Compound  Symmetry  Theory  Result
Zr2RhAs  Amm2  r2SCAN  interband ε2 (0.5 eV) 64; interband ε2 (0.75 eV) 40; interband ε2 (1 eV) 31; interband ε2 (1.25 eV) 21; interband ε2 (1.5 eV) 22; interband ε2 (2 eV) 25
SrCaZn2  Amm2  r2SCAN  interband ε2 (0.5 eV) 55; interband ε2 (0.75 eV) 41; interband ε2 (1 eV) 26; interband ε2 (1.25 eV) 19; interband ε2 (1.5 eV) 13; interband ε2 (2 eV) 6.5
MgGaSn2  Cmmm  r2SCAN  interband ε2 (0.5 eV) 91; interband ε2 (0.75 eV) 88; interband ε2 (1 eV) 60; interband ε2 (1.25 eV) 49; interband ε2 (1.5 eV) 34; interband ε2 (2 eV) 17
LaTiIr2Al  I-4m2  r2SCAN  interband ε2 (3 eV) 18; interband ε2 (5 eV) 9.1
Ag2Te  Pmmn  r2SCAN  interband ε2 (0.5 eV) 4.2; interband ε2 (0.75 eV) 3.4; interband ε2 (1 eV) 3.5; interband ε2 (1.25 eV) 5.2; interband ε2 (1.5 eV) 8.3; interband ε2 (2 eV) 11
Ca2Au4Al3Sn  P-4m2  r2SCAN  interband ε2 (0.5 eV) 75; interband ε2 (0.75 eV) 58; interband ε2 (1 eV) 39; interband ε2 (1.25 eV) 25; interband ε2 (1.5 eV) 19; interband ε2 (2 eV) 22
AgCuZnGeTe4  I-4  r2SCAN+rVV10  interband ε2 (0.5 eV) 5.0; interband ε2 (0.75 eV) 7.4; interband ε2 (1 eV) 8.9; interband ε2 (1.25 eV) 8.3; interband ε2 (1.5 eV) 6.0; interband ε2 (2 eV) 3.9
Zr2AuGa3  Cm  r2SCAN  interband ε2 (3 eV) 16; interband ε2 (5 eV) 13
Y2NiZn  Amm2  r2SCAN  interband ε2 (0.5 eV) 83; interband ε2 (0.75 eV) 65; interband ε2 (1 eV) 41; interband ε2 (1.25 eV) 28; interband ε2 (1.5 eV) 19; interband ε2 (2 eV) 15
Pu2RuPb  P4/mmm  r2SCAN  interband ε2 (3 eV) 18; interband ε2 (5 eV) 11
Ag7Ga  Fm-3m  r2SCAN  interband ε2 (3 eV) 2.1; interband ε2 (5 eV) 4.0
BaRhIn4  Pmma  r2SCAN  interband ε2 (0.5 eV) 33; interband ε2 (0.75 eV) 24; interband ε2 (1 eV) 28; interband ε2 (1.25 eV) 38; interband ε2 (1.5 eV) 36; interband ε2 (2 eV) 24
Ag6ZnIn  P4/mmm  r2SCAN  interband ε2 (3 eV) 3.7; interband ε2 (5 eV) 3.5
Sr5YZn6  Cmmm  r2SCAN  interband ε2 (0.5 eV) 87; interband ε2 (0.75 eV) 47; interband ε2 (1 eV) 24; interband ε2 (1.25 eV) 15; interband ε2 (1.5 eV) 10; interband ε2 (2 eV) 12
Sc2NbRu3  Cmmm  r2SCAN  interband ε2 (0.5 eV) 24; interband ε2 (0.75 eV) 24; interband ε2 (1 eV) 12; interband ε2 (1.25 eV) 14; interband ε2 (1.5 eV) 22; interband ε2 (2 eV) 25
SrPdPtGa2  P4/nmm  r2SCAN  interband ε2 (3 eV) 5.5; interband ε2 (5 eV) 4.5